Simulation summary

Crystal	Symmetry	System	Theory	Result
TaNi7	Fm-3m, cubic	uniaxial strain ∥ [110]: -3%	PBEsol+DMFT	calculated electronic band gap 0.00 eV
Ag2Al	Pmmn, orthorhombic	under biaxial strain of -1.5% in the (001) plane, other dimensions fixed	EAM (force field)	E(ε) − E(0) 5.759 meV atom⁻¹; mean in-plane normal stress in the tension-positive convention -3.857 GPa